crystal	case	method	remark	isotropic ¹H hyperfine coupling [MHz]	principal ¹H hyperfine value (smallest in size) [MHz]	principal ¹H hyperfine value (middle in size) [MHz]	principal ¹H hyperfine value (largest in size) [MHz]
InGaZnO4 (amorphous, low density, 5.24 g/cm³)	H atom (neighbours Zn at 1.74 Å (which has 3 O), In at 1.94 Å (3 O); nearest O at 3.05 and 3.08 Å) at an O vacancy holding one H (charge 0; as H on metal; the missing O was bonded to 2 In and 2 Zn; nearest metals In at 1.8 Å, In at 2.2 Å, Zn at 2.3 Å, Zn at 2.5 Å and Ga at 4.0 Å)	r²SCAN	not checked against measurements; a learned potential made the glass; this form is never the stable one in HSE06	149	146	148	154